DFT results

PBEsol ΔSCF on r2SCAN+rVV10 geometries gives a surface O atom (bonded to H and Si, and to Y of the adsorbate; 0.1 Å above the adsorbate-free surface's top heavy atom) beside intact adsorbed Y(MeCp)3 on α-cristobalite SiO2(101) with 4.9 Q³ silanols/nm² (surface coverage 0.61 nm⁻²) (remark: its lab check passed, but had no case like this) a core-level O 1s binding energy (from the vacuum level of the adsorbate-free surface, calibrated to one measured line) of 538.56 eV and a core-level O 1s binding-energy shift (relative to the substrate's own line) of 0.62 eV.